Formula & Space group & System & Theory & Remark & Result & observed \\
\hline
MoReS₄ (molybdenum rhenium sulfide) & Pmma & free-standing 2D crystal, 2-layer stack & DFT (LDA) & - & density of electronic states g(E) within roughly 0.2 eV on either side of the Fermi level 0.455 states/eV per atom & - \\
CdCaSbI & Pmm2 & - & PET-OMat-S+D3(BJ) (machine-learned potential) & - & volume per atom 41.6 Å3/atom & - \\
ZrSe3 & P21/m & sheet, 1 layer & r2SCAN+rVV10 & - & conduction band minimum below the vacuum level 5.04 eV & - \\
CoWP (cobalt tungsten phosphide) & Pnma & (001) surface plane, film thickness 13.4 Å & vdW-DF & doubtful: the average over energy may be far from the value at the Fermi level itself, and can even change the other way & density of electronic states g(E) within roughly 0.2 eV on either side of the Fermi level 0.660 states/eV per atom & - \\
TiMoSi (titanium molybdenum silicide) & Ima2 & - & DFT-PBE & - & density of electronic states g(E) within roughly 0.4 eV on either side of the Fermi level 0.778 states/eV per atom; modulus of rigidity (Hill average) 105.3 GPa; Hill Young's modulus E_H 266.1 GPa; polycrystalline Poisson's ratio ν (Hill average) 0.264 & - \\
Au-In compound AuIn₄ & C2/m & (100) surface plane, film thickness 6.0 Å & DFT-PBEsol & - & mean distance to the closest neighbouring atom 2.841 Å; distance between the top and bottom atomic planes of the slab 4.688 Å; minimum nearest-neighbour distance 2.719 Å & - \\
Sn₂PbSSe₂ & P3m1 & - & DFT-PBEsol & - & formation energy per atom -0.48 eV atom⁻¹ & - \\
Cs3RbCl4 & Cmmm & neutral Cl interstitial, 32-atom cell, from the pure elements & DFT-PBE & - & E_form 0.96 eV & - \\
Na₂PtH₆ (sodium platinum hydride) & Fm3̄m & (110) surface plane, film thickness 10.2 Å & DFT (LDA) & - & conduction band minimum below the vacuum level 2.87 eV & - \\
2H-tin disulfide & - & free-standing 2D crystal, 1L & PBE+D3 & - & conduction band minimum below the vacuum level 5.23 eV & SnS2 (P-3m1): electron affinity = 4.16 eV (single crystal, 300 K, slight surface contamination, possible band bending, XPS and IPES) \\
stishovite (SiO2) & P42/mnm & neutral O interstitial, 24-atom cell, Si-rich & WC & doubtful: it includes the strain energy of another functional's geometry & E_form 9.09 eV & - \\
alpha-copper indium diselenide & - & (110) surface plane, film thickness 6.1 Å & DFT-PBEsol & - & conduction band minimum below the vacuum level 4.55 eV & CuInSe2 (I-42d): electron affinity = 4.58 eV \\